First-principles data

1. an O vacancy near the interface of amorphous Al2O3 on amorphous InGaZn4O7, 2.2 Å into the amorphous InGaZn4O7 from interface 1: HISS (remark: one site in one model; shallow levels aren't counted; a lower structure may be missing) equilibrium trap charge state with E_F at E_v of a-InGaZn₄O₇ 2 e, q at E_F = E_CBM of amorphous InGaZn₄O₇ 0.00 e